1. hexagonal In4Se3S [P63mc, No. 186]: r2SCAN+rVV10 and r2SCAN electron polaron coupling constant α 0.299, stabilisation energy of the electron polaron 8.5 meV, polaronic electron mass 0.14 mₑ, αh 0.628, hole polaron binding energy 18 meV, m* (hole polaron) 0.34 mₑ